Computed values

| Crystal | Space group | Theory | Result |
|---|---|---|---|
| Sr$_{3}$O(CO$_{4}$) | No. 62 | HSE06 | computed smallest direct gap 5.95 eV |
| H in vacancy-containing W (c$_{vac}$ = 8 ppm, T = 500 °C) | - | PBE with harmonic transition-state theory and trapping | common logarithm of the apparent diffusivity in square meters per second -11.88 |